Calculated properties

According to HSE06, N_i in molybdenite (moly disulfide) [P63/mmc] has a PL FWHM (300 K, hole capture, initial charge -1) of 0.17 eV. At the r²SCAN with HSE06 band edges level, S on F's site in orthorhombic BaF2 [Pnma] (site 4c at 0.47 0.25 0.83) (remark: further charges may be stable) shows a free-to-bound emission linewidth at 300 K (electron capture in charge state 0) of 0.61 eV. According to r²SCAN with HSE06 band edges, Al_Si in Ca2TiSnSi2O10 [P-1] has a free-to-bound emission linewidth at 300 K (electron capture in charge state 0) of 0.75 eV. According to r²SCAN+rVV10 with HSE06 band edges, Ga vacancy in GaGeTe [R-3m] (remark: further charges may be stable) has a PL FWHM (300 K, hole capture, initial charge -2) of 0.30 eV.